Calculations on tricarbonyl(trimethylenemethane)ruthenium adsorbed on a full inhibitor layer of aniline (bound by aniline → aniline*; 1.8 per nm²) on bare platinum(111) (slab cell with a surface area of 1.67 nm²) with transition-state theory on r2SCAN+rVV10 (remark: not checked against measurements; it binds more strongly between the inhibitors; rates may be too high at low temperature; with estimated vibrations) yield a kB T² d ln k_des/dT for molecular desorption at 250 °C of 0.64 eV, a log10 of the pre-exponential factor for molecular desorption in s⁻¹ at 250 °C of 17.6, a log10 of the rate coefficient for molecular desorption in s⁻¹ at 150 °C of 9.9, a log10 of the rate coefficient for molecular desorption in s⁻¹ at 250 °C of 11.3 and a log10 of the rate coefficient for molecular desorption in s⁻¹ at 350 °C of 12.3. With transition-state theory on optB88-vdW//r2SCAN+rVV10, we obtain for H2O adsorbed on a full inhibitor layer of acetylacetone (enol) (bound by Hacac + OH* → C5H7O2* + H2O; 3.3 per nm²) on a-HfO₂ (6.7 OH/nm²) (slab cell with a surface area of 1.19 nm²) (remark: r2SCAN+rVV10 missed its lab check on layers' densities and losses; one patch of a glass that a learned potential made) a kB T² d ln k_des/dT for molecular desorption at 250 °C of 0.78 eV, a log10 of the rate coefficient for molecular desorption in s⁻¹ at 150 °C of 6.8, a log10 of the rate coefficient for molecular desorption in s⁻¹ at 250 °C of 8.6, a log10 of the rate coefficient for molecular desorption in s⁻¹ at 350 °C of 9.8 and a log10 of the rate coefficient for molecular desorption in s⁻¹ at 450 °C of 10.6. Calculations on MoF6 adsorbed on bare tungsten(110) (slab cell with a surface area of 1.13 nm²) with transition-state theory on optB88-vdW//r2SCAN+rVV10 (remark: not checked against measurements) yield a kB T² d ln k_des/dT for molecular desorption at 250 °C of 2.67 eV, a log10 of the rate coefficient for molecular desorption in s⁻¹ at 150 °C of -15.5, a log10 of the rate coefficient for molecular desorption in s⁻¹ at 250 °C of -9.4, a log10 of the rate coefficient for molecular desorption in s⁻¹ at 350 °C of -5.3 and a log10 of the rate coefficient for molecular desorption in s⁻¹ at 450 °C of -2.3. With transition-state theory on rev-vdW-DF2//r2SCAN+rVV10, we obtain for bis(cyclopentadienyl)dihydridomolybdenum adsorbed on a full inhibitor layer of bis(dimethylamino)dimethylsilane (bound by SiMe2(NMe2)2 → SiC6H17N2* + ½ H2; 2.0 per nm²), less one molecule per cell, on bare molybdenum(110) (slab cell with a surface area of 1.54 nm²) (remark: not checked against measurements; with estimated vibrations) a kB T² d ln k_des/dT for molecular desorption at 250 °C of 2.13 eV, a log10 of the rate coefficient for molecular desorption in s⁻¹ at 150 °C of -6.9, a log10 of the rate coefficient for molecular desorption in s⁻¹ at 250 °C of -2.0 and a log10 of the rate coefficient for molecular desorption in s⁻¹ at 350 °C of 1.3. Calculations on HfCl4 adsorbed on a full inhibitor layer of bis(dimethylamino)dimethylsilane (bound by SiMe2(NMe2)2 + H* → SiC4H12N* + C2H7N; 1.9 per nm²), less one molecule per cell, on disordered RuO2 layer on Ru(0001), with 3.8 OH per nm² (a model of ruthenium's native oxide) (1.57 nm² cell) with transition-state theory on optB88-vdW//r2SCAN+rVV10 (remark: not checked against measurements; its electronic state is in doubt; one patch of a glass that a learned potential made; with estimated vibrations) yield a kB T² d ln k_des/dT for molecular desorption at 250 °C of 1.88 eV, a log10 of the rate coefficient for molecular desorption in s⁻¹ at 150 °C of -3.7, a log10 of the rate coefficient for molecular desorption in s⁻¹ at 250 °C of 0.6 and a log10 of the rate coefficient for molecular desorption in s⁻¹ at 350 °C of 3.5. With transition-state theory on optB88-vdW//r2SCAN+rVV10, we obtain for GeH4 adsorbed on a-Al₂O₃ (7.2 OH/nm²) (slab cell with a surface area of 1.11 nm²) (remark: not checked against measurements; includes a surface proton's move; one patch of a glass that a learned potential made; the slab has a lower form) a kB T² d ln k_des/dT for molecular desorption at 250 °C of 0.32 eV, a log10 of the rate coefficient for molecular desorption in s⁻¹ at 150 °C of 10.6, a log10 of the rate coefficient for molecular desorption in s⁻¹ at 250 °C of 11.4, a log10 of the rate coefficient for molecular desorption in s⁻¹ at 350 °C of 11.9 and a log10 of the rate coefficient for molecular desorption in s⁻¹ at 450 °C of 12.2. Calculations on bis(cyclopentadienyl)cobalt adsorbed on TiN(111) terminated by a full O overlayer where the next N plane would sit, with one H per three O (slab cell with a surface area of 0.93 nm²) with transition-state theory on r2SCAN+rVV10 (remark: not checked against measurements) yield a kB T² d ln k_des/dT for molecular desorption at 250 °C of 0.81 eV, a log10 of the pre-exponential factor for molecular desorption in s⁻¹ at 250 °C of 17.7, a log10 of the rate coefficient for molecular desorption in s⁻¹ at 150 °C of 8.1, a log10 of the rate coefficient for molecular desorption in s⁻¹ at 250 °C of 10.0, a log10 of the rate coefficient for molecular desorption in s⁻¹ at 350 °C of 11.2 and a log10 of the rate coefficient for molecular desorption in s⁻¹ at 450 °C of 12.1. With transition-state theory on optB88-vdW//r2SCAN+rVV10, we obtain for tetrakis(dimethylamido)hafnium adsorbed on a full inhibitor layer of CF3COOH (bound by CF3COOH + NH2* → C2O2F3* + NH3; 3.4 per nm²), less one molecule per cell, on amorphous Si3N4 with 4.3 NH2 and 4.3 NH per nm² (1.16 nm² cell) (remark: not checked against measurements; one patch of a glass that a learned potential made; the slab has a lower form; with estimated vibrations) a kB T² d ln k_des/dT for molecular desorption at 250 °C of 0.94 eV, a log10 of the rate coefficient for molecular desorption in s⁻¹ at 150 °C of 7.9, a log10 of the rate coefficient for molecular desorption in s⁻¹ at 250 °C of 10.0 and a log10 of the rate coefficient for molecular desorption in s⁻¹ at 350 °C of 11.5. Calculations on acetic acid adsorbed on wz-CoO(0001) with 5.7 bridging OH nm⁻², as a model of the native oxide on cobalt (slab cell with a surface area of 1.40 nm²) with transition-state theory on rev-vdW-DF2//r2SCAN+rVV10 (remark: not checked against measurements; this method nearly closes the oxide's gap) yield a kB T² d ln k_des/dT for molecular desorption at 250 °C of 0.60 eV, a log10 of the rate coefficient for molecular desorption in s⁻¹ at 150 °C of 10.1, a log10 of the rate coefficient for molecular desorption in s⁻¹ at 250 °C of 11.5, a log10 of the rate coefficient for molecular desorption in s⁻¹ at 350 °C of 12.5 and a log10 of the rate coefficient for molecular desorption in s⁻¹ at 450 °C of 13.1. With transition-state theory on optB88-vdW//r2SCAN+rVV10, we obtain for tetrakis(dimethylamido)hafnium adsorbed on a full inhibitor layer of butylphosphonic acid (bound by BuPO3H2 + OH* → PC4H10O3* + H2O; 3.4 per nm²), less one molecule per cell, on a-SiO₂ (4.1 OH/nm²) (slab cell with a surface area of 1.45 nm²) (remark: not checked against measurements; one patch of a glass that a learned potential made; the slab has a lower form; with estimated vibrations) a kB T² d ln k_des/dT for molecular desorption at 250 °C of 1.65 eV, a log10 of the rate coefficient for molecular desorption in s⁻¹ at 150 °C of 2.6, a log10 of the rate coefficient for molecular desorption in s⁻¹ at 250 °C of 6.4 and a log10 of the rate coefficient for molecular desorption in s⁻¹ at 350 °C of 8.9. Calculations on 3-hexyne adsorbed on bare copper(111) (slab cell with a surface area of 0.88 nm²) with transition-state theory on r2SCAN+rVV10 yield a kB T² d ln k_des/dT for molecular desorption at 250 °C of 1.86 eV, a log10 of the pre-exponential factor for molecular desorption in s⁻¹ at 250 °C of 18.7, a log10 of the rate coefficient for molecular desorption in s⁻¹ at 150 °C of -3.5, a log10 of the rate coefficient for molecular desorption in s⁻¹ at 250 °C of 0.7, a log10 of the rate coefficient for molecular desorption in s⁻¹ at 350 °C of 3.6 and a log10 of the rate coefficient for molecular desorption in s⁻¹ at 450 °C of 5.6. Calculations on MoCl5 adsorbed on a full inhibitor layer of ethanol (bound by EtOH + OH* → C2H5O* + H2O; 3.4 per nm²), less one molecule per cell, on Mo native oxide, modeled as a-MoO₃ with 4.1 OH/nm² (slab cell with a surface area of 1.46 nm²) with transition-state theory on HSE06-D3(BJ)//r2SCAN+rVV10 (remark: not checked against measurements; one patch of a glass that a learned potential made; with estimated vibrations) yield a kB T² d ln k_des/dT for molecular desorption at 400 °C of 1.25 eV, a log10 of the rate coefficient for molecular desorption in s⁻¹ at 250 °C of 6.4, a log10 of the rate coefficient for molecular desorption in s⁻¹ at 400 °C of 9.1 and a log10 of the rate coefficient for molecular desorption in s⁻¹ at 550 °C of 10.8. With transition-state theory on rev-vdW-DF2//r2SCAN+rVV10, we obtain for tricarbonyl(2,3-dimethylbutadiene)ruthenium adsorbed on a full inhibitor layer of pyridine (bound by pyridine → pyridine*; 2.5 per nm²), less one molecule per cell, on bare ruthenium(0001) (slab cell with a surface area of 1.57 nm²) (remark: not checked against measurements; with estimated vibrations) a kB T² d ln k_des/dT for molecular desorption at 250 °C of 3.19 eV, a log10 of the rate coefficient for molecular desorption in s⁻¹ at 150 °C of -18.2, a log10 of the rate coefficient for molecular desorption in s⁻¹ at 250 °C of -10.9 and a log10 of the rate coefficient for molecular desorption in s⁻¹ at 350 °C of -6.0. Calculations on RuO4 adsorbed on clean (001) surface of C54-TiSi₂ (slab cell with a surface area of 1.57 nm²) with transition-state theory on rev-vdW-DF2//r2SCAN+rVV10 (remark: not checked against measurements; includes a rearrangement of the surface; the adsorbed molecule has a nearly broken bond; the slab has a lower form) yield a kB T² d ln k_des/dT for molecular desorption at 250 °C of 6.53 eV, a log10 of the rate coefficient for molecular desorption in s⁻¹ at 150 °C of -60.1, a log10 of the rate coefficient for molecular desorption in s⁻¹ at 250 °C of -45.2, a log10 of the rate coefficient for molecular desorption in s⁻¹ at 350 °C of -35.1 and a log10 of the rate coefficient for molecular desorption in s⁻¹ at 450 °C of -27.9. With transition-state theory on optB88-vdW//r2SCAN+rVV10, we obtain for H2 adsorbed on amorphous Ta₂O₅ at a coverage of 4.7 OH/nm² after conversion of one O-H* site to O-Ru(CO)₃(tmm·H)* by Ru(tmm)(CO)₃ with no gaseous byproduct (slab cell with a surface area of 1.27 nm²) (remark: not checked against measurements; one patch of a glass that a learned potential made; the slab has a lower form) a kB T² d ln k_des/dT for molecular desorption at 250 °C of 0.20 eV, a log10 of the rate coefficient for molecular desorption in s⁻¹ at 150 °C of 10.2, a log10 of the rate coefficient for molecular desorption in s⁻¹ at 250 °C of 10.6, a log10 of the rate coefficient for molecular desorption in s⁻¹ at 350 °C of 10.9 and a log10 of the rate coefficient for molecular desorption in s⁻¹ at 450 °C of 11.1. Calculations on MoO2Br2 adsorbed on hydroxylated m-ZrO₂(-111) slab carrying 4.5 bridging OH per nm² (slab cell with a surface area of 1.33 nm²) with transition-state theory on rev-vdW-DF2//r2SCAN+rVV10 (remark: not checked against measurements; includes a rearrangement of the surface; the adsorbed molecule has a nearly broken bond) yield a kB T² d ln k_des/dT for molecular desorption at 250 °C of 2.09 eV, a log10 of the rate coefficient for molecular desorption in s⁻¹ at 150 °C of -6.8, a log10 of the rate coefficient for molecular desorption in s⁻¹ at 250 °C of -2.0, a log10 of the rate coefficient for molecular desorption in s⁻¹ at 350 °C of 1.2 and a log10 of the rate coefficient for molecular desorption in s⁻¹ at 450 °C of 3.5.